First-principles data

Calculations on KAgHgBr₆ (space group P1, triclinic) with r2SCAN+rVV10 yield a n(Br 4p) per atom summed over filled states of 5.4 and an occupied Br 4p band center relative to the valence band maximum of -2.00 eV.

With r2SCAN+rVV10, we obtain for C₂₀H₁₈ (space group P1̄, triclinic) a heat of formation of 0.05 eV/atom.

Calculations on Sc₂ZnIn₂ (space group Amm2, orthorhombic) with r2SCAN yield a Sc-3d N(EF) per eV per Sc atom of 0.87, a Zn-3d N(EF) per eV per Zn atom of 0.011, an In-5s N(EF) per eV per In atom of 0.019 and an In-5p N(EF) per eV per In atom of 0.23.

With r2SCAN, we obtain for Ca2ScPt7Ge3 (space group I-4m2) an unscreened intraband plasma energy of 2.96 eV, a minimum unscreened plasma energy over polarizations of 1.43 eV, a lowest volume plasmon energy Ep of 13.71 eV, a plasmonic FOM (−Re ε/Im ε) at 633 nm of 0.06, a solar absorptance αs (opaque) of 42 % and a VLT (10 nm film) of 21 %.

With r2SCAN+rVV10, we obtain for Rb3Se2S (space group P-62m) a heat of formation of -1.10 eV/atom.

Calculations on HfZrSeS₅ (space group Pm, monoclinic) with r2SCAN+rVV10 yield a DOS effective mass m*_DOS (holes) of 2.0 m₀, a VB effective density of states at 300 K of 6.9e+19 per cm³ and a valence-band separation Ev1 − Ev2 of 0.11 eV.

Calculations on Ca2PtAu3Ga4 (space group P-4m2) with r2SCAN yield a n(Ga 4p) per atom summed over filled states of 2.5 and an occupied Ga 4p band center relative to the Fermi level of -3.32 eV.

With r2SCAN, we obtain for Hf₃Ni₇Si₄ (space group C2/m, monoclinic) a L* (CIELAB colour) of 77, a CIE a* of 0.00, a b* value of 5 and a C*ab of 5.

With r2SCAN, we obtain for Sc5Pd4Au (space group P4/mmm) a Sc–Pd nearest-neighbor distance of 2.85 Å and a Sc–Au nearest-neighbor distance of 2.92 Å.

Calculations on NiCoSe₄ (space group P2/m, monoclinic) with r2SCAN+rVV10 yield an elastic constant C46 of -3.3 GPa.

With r2SCAN, we obtain for Hf₁₀Si₇ (space group P3̄1m, trigonal) an average Bader volume per Hf atom of 15.1 Å3 and an average Bader volume per Si atom of 22.2 Å3.

With r2SCAN, we obtain for Ag₃Zn₂Al₆ (space group R3̄m, rhombohedral) an Ag-4d N(EF) per eV per Ag atom of 0.065, a Zn-3d N(EF) per eV per Zn atom of 0.012 and an Al-3p N(EF) per eV per Al atom of 0.27.

With r2SCAN, we obtain for CaPtAl₄Ge₂ (space group R3̄m, rhombohedral) an average Bader volume per Ca atom of 14.4 Å3, an average Bader volume per Pt atom of 38.6 Å3, an average Bader volume per Al atom of 7.9 Å3 and an average Bader volume per Ge atom of 37.1 Å3.

With r2SCAN, we obtain for Mg₄Pd₁₅Bi (space group P4/mmm, tetragonal) a mean atomic volume of 15.6 Å³/atom.

Calculations on Ca₂Ni₂Au (space group Immm, orthorhombic) with r2SCAN yield a mean Bader effective charge QB of Ca of 1.33 e, a mean Bader effective charge QB of Ni of -0.69 e and a mean Bader effective charge QB of Au of -1.27 e.

Calculations on Y₂Rh₃Zn (space group P6₃/mmc, hexagonal) with r2SCAN yield a heat of formation of -0.75 eV/atom.